Simulation summary

Al₂IrTi (I-4m2) by PBEsol => lowest Γ-point phonon frequency excluding acoustic modes (imaginary reported as negative) 135.5 cm-1, phonon-limited basal-plane resistivity at 300 K 78.21 uOhm cm, e-ph resistivity at 300 K (I ∥ c) 23.07 uOhm cm, e-ph coupling constant 0.709, electronic MFP λ_e (T = 300 K) 3.304 nm
TeZn (F-43m) by PBEsol => shear modulus (VRH average) 24.15 GPa, modulus of elasticity (Hill average) 62.76 GPa, C11 72.96 GPa, C12 41.62 GPa, C44 32.29 GPa [observed: shear modulus 23.5 GPa, Young's modulus 61 GPa (literature aggregate value), C11 71.3 GPa (cubic), C12 40.7 GPa (cubic), C44 31.2 GPa (300 K)]
MgSiSr (P-6m2) by PBEsol => theoretical energy band gap 0.00 eV
BInN₂ (P-4m2), -2% biaxial strain parallel to (001) by PBE+D3 => ΔE vs. the undeformed cell 9.861 meV/atom, direction-averaged in-plane stress σ_ip (positive for tension) -7.839 GPa
fluorite-type PtSn2 (Fm-3m) by LAK => density of states within about 0.2 eV of the Fermi energy 0.291 states/eV per atom, Fermi velocity averaged over the Fermi surface 9.733 10⁵ m/s
Al₂GaPSb₂ (Cm) by r2SCAN (remark: doubtful: it includes the strain energy of another functional's geometry) => enthalpy of formation -0.35 eV per atom
B2 MgLa (Pm-3m), +1% uniaxial strain along [001] by PBEsol => phonon-limited basal-plane resistivity at 300 K 41.77 uOhm cm, e-ph resistivity at 300 K (I ∥ c) 41.28 uOhm cm, e-ph coupling constant 0.519, electronic MFP λ_e (T = 300 K) 3.740 nm
moissanite-6H (CSi), +0.8% biaxial strain parallel to (11-20) by PET-OMAD-S+D3(BJ) (machine-learned potential) => κ_l,avg (300 K) 393.6 W/m-K, lattice thermal conductivity κ_⊥ (normal to c) at 300 K 446.0 W/m-K, κ_L along the c axis at 300 K 288.8 W/m-K, directionally averaged lattice thermal conductivity at 300 K without isotope scattering 442.5 W/m-K [observed: CSi (6H, P63mc): thermal conductivity 4.9 W/(cm K) (293 K, doping 1e17 cm-3); unstrained CSi (6H, P63mc): thermal conductivity 490 W/(m K) (single crystal, in the basal plane, 300 K, high purity), thermal conductivity 273 W/(m K) (single crystal, along c, 300 K, semi-insulating)]
hcp Hf (P63/mmc), +1.5% shear strain between [0001] and [11-20] by PBEsol (remark: doubtful) => Fermi velocity averaged over the Fermi surface 3.544 10⁵ m/s
SrGe2 (P6/mmm) by PBE => enthalpy of formation -0.42 eV per atom
B1 ClCs by revTPSS => Poisson's ratio ν_H in the Hill approximation 0.285, polycrystalline P-wave velocity 2.531 km s⁻¹, S-wave velocity of the polycrystalline material 1.388 km s⁻¹, Debye temperature Θ_D from the average sound velocity 130.4 K [observed: ClCs (ClCs structure, Pm-3m): longitudinal speed of sound 2.839 km/s (polycrystal, derived from elastic constants and density, VRH average); ClCs (ClCs type, Pm-3m): transverse speed of sound 1.594 km/s (286 K, Hill average from single-crystal constants, ultrasonic pulse), Debye temperature 160.5 K (298 K, from elastic constants, Hill average from single-crystal constants); ClCs (Pm-3m): Poisson's ratio 0.27]
half-Heusler MgPtSb by LDA => average volume per atom 20.1 Å3/atom
Ti4CN3 (P4/mmm) by PET-OMAD-S (machine-learned potential) => shear modulus (VRH average) 174.8 GPa, modulus of elasticity (Hill average) 431.3 GPa, C11 495.1 GPa, C12 202.8 GPa, C13 116.3 GPa, C33 572.3 GPa
δ′-Al₃Li by PET-OMAD-S (machine-learned potential) (remark: without LO-TO splitting) => top zone-centre optical mode 365 cm-1
Cu₂H₂Pd (I4/mmm) by PET-MAD-S 1.6 (machine-learned potential) => C44 47.14 GPa, Poisson's ratio ν_H in the Hill approximation 0.375, polycrystalline P-wave velocity 4.556 km s⁻¹, S-wave velocity of the polycrystalline material 2.036 km s⁻¹, Debye temperature Θ_D from the average sound velocity 332.6 K
AsB₂Sb (P-4m2) by PBE+D4 (remark: without LO-TO splitting) => top zone-centre optical mode 682 cm-1